Calculated properties

With PBE+D3(BJ), we obtain for WHfSe<sub>2</sub>Te<sub>2</sub> [P-6m2, no. 187] a density of states within about 0.2 eV of the Fermi level of 0.578 states/eV per atom. With WC, we obtain for ZrNbSi<sub>2</sub> [Pmmm, no. 47] (P = 7.5 GPa) a density of states within about 0.2 eV of the Fermi level of 0.545 states/eV per atom. Calculations on InTiO3 [Pm-3m] with r2SCAN meta-GGA yield a density of states within about 0.2 eV of the Fermi level of 0.263 states/eV per atom, a shear modulus (Hill average) of 77.24 GPa, a Young's modulus (Hill average) of 204.7 GPa, an elastic constant C11 of 316.9 GPa, an elastic constant C12 of 134.0 GPa and an elastic constant C44 of 68.99 GPa. With DFT (PBE), we obtain for LiMgSb [P4/nmm, no. 129] a density of states within about 0.2 eV of the Fermi level of 0.180 states/eV per atom. With TPSS, we obtain for TiP-type zirconium monophosphide (remark: doubtful: the average over energy may be far from the value at the Fermi level itself, and can even change the other way) a density of states within about 0.2 eV of the Fermi level of 0.276 states/eV per atom. Calculations on platinum diarsenide (PtAs<sub>2</sub>) [I4/mmm, no. 139] with DFT (PBE) yield a density of states within about 0.2 eV of the Fermi level of 0.452 states/eV per atom and a mean Fermi velocity of 6.891 10⁵ m/s. With DFT (PBEsol), we obtain for AuSn2 [Fm-3m] a density of states within about 0.2 eV of the Fermi level of 0.531 states/eV per atom and a mean Fermi velocity of 9.644 10⁵ m/s. As measured, Ni (Fm-3m) has an ordered moment of 0.6 μB (fcc, for Ni, 0 K, neutron diffraction). With DFT (PBEsol), we obtain for Ni [Fm-3m] a density of states within about 0.2 eV of the Fermi level of 1.627 states/eV per atom, a mean Fermi velocity of 2.910 10⁵ m/s, a spin polarisation near the Fermi level of -78.96 % and a largest spin moment on one atom of 0.677 μB. With DFT (PBE), we obtain for Ru<sub>2</sub>Au<sub>2</sub>CdGe [P-6m2, no. 187] (remark: doubtful) a density of states within about 0.2 eV of the Fermi level of 0.585 states/eV per atom. Calculations on NiPd [R-3m, no. 166] with DFT (PBEsol) yield a density of states within about 0.2 eV of the Fermi level of 1.595 states/eV per atom, a mean Fermi velocity of 2.950 10⁵ m/s, a spin polarisation near the Fermi level of -77.15 % and a largest spin moment on one atom of 0.834 μB. As measured, unstrained Fe3Pt (ordered fcc, Pm-3m) has an ordered moment of 2.7 μB (for Fe). With r2SCAN meta-GGA, we obtain for L12 Fe<sub>3</sub>Pt (biaxial ε<sub>∥</sub> = +1%, (001) plane) a density of states within about 0.2 eV of the Fermi level of 0.847 states/eV per atom, a mean Fermi velocity of 3.199 10⁵ m/s, a spin polarisation near the Fermi level of -67.16 %, a largest spin moment on one atom of 3.062 μB, an energy relative to the unstrained cell of -4.742 meV/atom and a mean in-plane stress, positive in tension of -4.308 GPa. Calculations on ScMoGa<sub>2</sub> [Pmm2, no. 25] (biaxial ε<sub>∥</sub> = +1%, (001) plane) with DFT (PBEsol) yield a density of states within about 0.2 eV of the Fermi level of 0.700 states/eV per atom, a mean Fermi velocity of 3.141 10⁵ m/s, an energy relative to the unstrained cell of 2.133 meV/atom and a mean in-plane stress, positive in tension of 2.172 GPa. With DFT (PBEsol), we obtain for PdNiGe<sub>2</sub> [P2<sub>1</sub>/m, no. 11] (fixed PdNiSi<sub>2</sub> cell) a density of states within about 0.2 eV of the Fermi level of 0.296 states/eV per atom. Calculations on Sc2GaBi3 [P-6m2] (-2.25% biaxial strain in the (11-20) plane, other dimensions held) with DFT (PBE) yield a density of states within about 0.2 eV of the Fermi level of 0.624 states/eV per atom, an energy relative to the unstrained cell of 10.34 meV/atom and a mean in-plane stress, positive in tension of -2.629 GPa. With DFT (PBE), we obtain for TiTaW<sub>2</sub>N<sub>4</sub> [P3m1, no. 156] (P = 3 GPa) a density of states within about 0.2 eV of the Fermi level of 0.499 states/eV per atom. With DFT (PBE), we obtain for HfNbTi<sub>2</sub>Si<sub>4</sub> [Pmmm, no. 47] (P = 6 GPa) a density of states within about 0.2 eV of the Fermi level of 0.546 states/eV per atom. Calculations on Co<sub>3</sub>NiPt<sub>4</sub> [Im-3m, no. 229] with LDA (VWN) yield a density of states within about 0.2 eV of the Fermi level of 1.926 states/eV per atom, a spin polarisation near the Fermi level of -78.96 % and a largest spin moment on one atom of 1.958 μB. With PBE+SOC, we obtain for PbSn [I-4m2] a density of states within about 0.2 eV of the Fermi level of 0.578 states/eV per atom and a mean Fermi velocity of 10.51 10⁵ m/s. With DFT (PBEsol), we obtain for CoNiCu2 [Imm2] a density of states within about 0.2 eV of the Fermi level of 1.068 states/eV per atom, a mean Fermi velocity of 2.480 10⁵ m/s, a spin polarisation near the Fermi level of -66.55 % and a largest spin moment on one atom of 1.576 μB. With optB86b-vdW, we obtain for PtNiSi<sub>2</sub> [Pmc2<sub>1</sub>, no. 26] (P = 15 GPa) a density of states within about 0.2 eV of the Fermi level of 0.216 states/eV per atom. Calculations on LuNi2Si2 [I4/mmm] with DFT (PBE) yield a density of states within about 0.2 eV of the Fermi level of 0.601 states/eV per atom, a Drude plasma energy (mean over directions) of 5.058 eV, a Drude plasma energy (in the basal plane) of 4.490 eV, a Drude plasma energy (along c) of 6.036 eV, a resistivity times mean free path, ρλ (mean over directions) of 9.633 10⁻¹⁶ Ω m² and a resistivity times mean free path, ρλ (in the basal plane) of 11.81 10⁻¹⁶ Ω m². Calculations on Ag<sub>2</sub>CuSn [P3m1, no. 156] with RPBE yield a density of states within about 0.2 eV of the Fermi level of 0.359 states/eV per atom and a mean Fermi velocity of 9.519 10⁵ m/s. With rSCAN, we obtain for Hf<sub>4</sub>CN<sub>3</sub> [Cmmm, no. 65] (+1.5% axial strain in the [010] direction) a density of states within about 0.2 eV of the Fermi level of 0.231 states/eV per atom. With DFT-LDA, we obtain for GaAlNP [Pmm2] (remark: doubtful) a density of states within about 0.2 eV of the Fermi level of 0.045 states/eV per atom.